DFT results

Mg2Y3ScPd6 (space group I4mm)
functional: MACE-MPA-0 (machine-learned potential)
transverse elastic wave velocity in the polycrystal: 2.121 km/s
Debye temperature from elastic constants: 263.7 K

LiZn3Sc8Ni4 (space group I4/mmm, No. 139)
functional: PET-OMat-S (machine-learned potential)
transverse elastic wave velocity in the polycrystal: 2.763 km/s
Debye temperature from elastic constants: 354.1 K

CoPt5 (space group P-62m, No. 189)
functional: PBEsol
transverse elastic wave velocity in the polycrystal: 1.934 km/s
Debye temperature from elastic constants: 266.2 K

Hg2Zn4S2TeSe3 (space group Cm)
functional: MACE-MPA-0 (machine-learned potential)
transverse elastic wave velocity in the polycrystal: 1.748 km/s
Debye temperature from elastic constants: 197.9 K

GdLuNi4Al10 (space group C2/m, No. 12)
functional: SevenNet-l3i5 (machine-learned potential)
transverse elastic wave velocity in the polycrystal: 2.564 km/s
Debye temperature from elastic constants: 338.4 K

Cd3Zn2Te4Se (space group Cm, No. 8)
functional: PBEsol
transverse elastic wave velocity in the polycrystal: 1.735 km/s
Debye temperature from elastic constants: 186.0 K
hole conductivity effective mass (directional harmonic mean): 0.147 m₀

ordered Ta0.5Nb0.5Mo6 (space group R-3, No. 148)
functional: PBEsol
transverse elastic wave velocity in the polycrystal: 3.315 km/s
Debye temperature from elastic constants: 441.5 K

Y5MoWS12 (space group C2, No. 5)
functional: PET-OMat-S (machine-learned potential)
transverse elastic wave velocity in the polycrystal: 2.493 km/s
Debye temperature from elastic constants: 293.8 K

CaPtH4 (space group Immm)
functional: PBEsol
transverse elastic wave velocity in the polycrystal: 1.764 km/s
Debye temperature from elastic constants: 269.7 K

W4Ru3Ir (space group Fmm2, No. 42)
functional: PET-OMAD-S (machine-learned potential)
transverse elastic wave velocity in the polycrystal: 2.735 km/s
Debye temperature from elastic constants: 373.3 K

Zn4Sn3SiP8 (space group C2, No. 5)
functional: PET-OMAD-S (machine-learned potential)
transverse elastic wave velocity in the polycrystal: 3.006 km/s
Debye temperature from elastic constants: 359.2 K

Rh4CoAl5 (space group P4/mmm, No. 123)
functional: PBEsol
transverse elastic wave velocity in the polycrystal: 3.814 km/s
Debye temperature from elastic constants: 540.4 K